With PET-OMat-S (machine-learned potential), we obtain for WO3 (space group Pm-3m) (+1.6% biaxial strain in the (110) plane) a lowest optical phonon at the zone centre (negative if imaginary) of -163.6 cm⁻¹. With r²SCAN, we obtain for wurtzite AlSb (-2.25% uniaxial strain along [0001]) a lowest optical phonon at the zone centre (negative if imaginary) of 47.17 cm⁻¹. With MACE-MPA-0+D3(BJ) (machine-learned potential), we obtain for 1T-HfSe2 (space group P-3m1) (+2.4% shear strain between [11-20] and [0001]) a lowest optical phonon at the zone centre (negative if imaginary) of 120.9 cm⁻¹. With r²SCAN, we obtain for TiAgAl$_{2}$ (space group P4/mmm) (at 6 GPa) a lowest optical phonon at the zone centre (negative if imaginary) of 164.9 cm⁻¹. With GGA-PBEsol, we obtain for Tl$_{3}$SbS$_{3}$ (space group R3m) a lowest optical phonon at the zone centre (negative if imaginary) of 32.76 cm⁻¹. With SevenNet-l3i5 (machine-learned potential), we obtain for Li3Bi2PS6 (space group P-3m1) a lowest optical phonon at the zone centre (negative if imaginary) of -257.7 cm⁻¹. With GGA-PBE, we obtain for ordered In$_{0.5}$Ga$_{0.5}$P$_{0.5}$Sb$_{0.5}$ (space group Pmm2) (-0.8% biaxial strain in the (001) plane) a lowest optical phonon at the zone centre (negative if imaginary) of 53.23 cm⁻¹. With MACE-MPA-0 (machine-learned potential), we obtain for Ca$_{3}$Ag$_{3}$PAs$_{2}$ (space group P$\bar{6}$) a lowest optical phonon at the zone centre (negative if imaginary) of 70.23 cm⁻¹. Calculations on As$_{2}$SeTe$_{2}$ (space group R$\bar{3}$m) with PBE+D3(BJ) yield a lowest optical phonon at the zone centre (negative if imaginary) of 56.08 cm⁻¹. With r2SCAN+D3(BJ), we obtain for AgNO$_{2}$ (space group Imm2) (+2.4% uniaxial strain along [100], other dimensions held) a lowest optical phonon at the zone centre (negative if imaginary) of 43.98 cm⁻¹. Calculations on 1T-HfS$_{2}$ (space group P$\bar{3}$m1) (-3% biaxial strain in the (0001) plane, other dimensions held) with PET-MAD-S 1.6+D3(BJ) (machine-learned potential) yield a lowest optical phonon at the zone centre (negative if imaginary) of 173.5 cm⁻¹. With SevenNet-l3i5 (machine-learned potential), we obtain for Fe$_{2}$IrNi (space group P2/m) (remark: not the ground state) a lowest optical phonon at the zone centre (negative if imaginary) of 32.28 cm⁻¹. Calculations on Co3Pd (space group C2/m) with EAM (force field) yield a lowest optical phonon at the zone centre (negative if imaginary) of 115.8 cm⁻¹. With GGA-PBE, we obtain for CsRbFCl (space group P4mm) a lowest optical phonon at the zone centre (negative if imaginary) of 28.86 cm⁻¹, a mean electronic relative permittivity of 2.179, a long-wavelength refractive index (mean over directions) of 1.476 and a birefringence (extraordinary less ordinary index) of -0.005. Calculations on TaCoSi$_{2}$ (space group Pmmm) with PET-OMat-S (machine-learned potential) yield a lowest optical phonon at the zone centre (negative if imaginary) of -54.00 cm⁻¹. Calculations on TiTaNb$_{2}$N$_{4}$ (space group P3m1) with PET-MAD-S 1.6 (machine-learned potential) yield a lowest optical phonon at the zone centre (negative if imaginary) of 111.4 cm⁻¹. Calculations on ordered Mg$_{0.4}$Cd$_{0.2}$Hg$_{0.4}$Te (space group I$\bar{4}$m2) with DFT-LDA yield a lowest optical phonon at the zone centre (negative if imaginary) of 21.92 cm⁻¹. Calculations on ordered Ga$_{0.5}$Al$_{0.5}$As$_{0.5}$Sb$_{0.5}$ (space group P3m1) (+5.4% shear strain between [1-100] and [0001]) with PW91 yield a lowest optical phonon at the zone centre (negative if imaginary) of 48.58 cm⁻¹. Calculations on rutile SnO$_{2}$ (space group P4$_{2}$/mnm) with rigid-ion Morse (force field) yield a lowest optical phonon at the zone centre (negative if imaginary) of 171.5 cm⁻¹. With GFN1-xTB (tight binding), we obtain for CuAu-ordered Ga2AsP (space group P-4m2) a lowest optical phonon at the zone centre (negative if imaginary) of 75.24 cm⁻¹. With PET-OMat-S (machine-learned potential), we obtain for BAlP$_{2}$ (space group P$\bar{4}$m2) (+1.5% shear strain between [110] and [001]) a lowest optical phonon at the zone centre (negative if imaginary) of 200.5 cm⁻¹. Calculations on cubic Na3Sb (space group Fm-3m) with GGA-PBEsol yield a lowest optical phonon at the zone centre (negative if imaginary) of 85.11 cm⁻¹. Calculations on hcp Li (space group P63/mmc) with revPBE yield a lowest optical phonon at the zone centre (negative if imaginary) of 136.8 cm⁻¹. Calculations on CoAgGe2 (space group Pmn21) with MACE-MPA-0 (machine-learned potential) yield a lowest optical phonon at the zone centre (negative if imaginary) of 46.53 cm⁻¹. With MACE-MPA-0 (machine-learned potential), we obtain for CaTeO$_{4}$ (space group Cmcm) a lowest optical phonon at the zone centre (negative if imaginary) of 46.23 cm⁻¹. With PBE+D3(BJ), we obtain for InTe (space group P$\bar{6}$m2) (on the lattice of InSe) a lowest optical phonon at the zone centre (negative if imaginary) of 17.72 cm⁻¹. With PET-MAD-S 1.6 (machine-learned potential), we obtain for SSeTeZn3 (space group No. 156) a lowest optical phonon at the zone centre (negative if imaginary) of 47.57 cm⁻¹. Calculations on ordered Si$_{0.5}$Ge$_{0.5}$ (space group P3m1) (at 4 GPa) with Tersoff (force field) yield a lowest optical phonon at the zone centre (negative if imaginary) of 86.20 cm⁻¹. With GGA-PBEsol, we obtain for ordered Mg$_{0.5}$Zn$_{0.5}$Se (space group P3m1) (+1.6% biaxial strain in the (0001) plane) a lowest optical phonon at the zone centre (negative if imaginary) of 50.72 cm⁻¹ and a mean electronic relative permittivity of 6.015. With MACE-MPA-0 (machine-learned potential), we obtain for Ti$_{4}$IrNi$_{3}$Si$_{4}$ (space group Pm) a lowest optical phonon at the zone centre (negative if imaginary) of 104.0 cm⁻¹. Calculations on hcp Ti (-2.4% biaxial strain in the (0001) plane) with EAM (force field) yield a lowest optical phonon at the zone centre (negative if imaginary) of 111.7 cm⁻¹. Calculations on ordered Zr$_{0.5}$Hf$_{0.5}$O$_{2}$ (space group P2$_{1}$/c) (-2.25% uniaxial strain along [001], other dimensions held) with GGA-PBEsol yield a lowest optical phonon at the zone centre (negative if imaginary) of 81.08 cm⁻¹.